Computed values

Formula; Space group; System; Method; Remark; Result
wurtzite SnC; No. 186; +1.5% biaxial strain in the (0001) plane, other dimensions held; PBE; -; computed min. direct gap 0.664 eV
NaFeZr2O6; Amm2; -; PBEsol; "not the ground state; doubtful"; reciprocal of the direction-averaged inverse hole effective mass 2.102 m0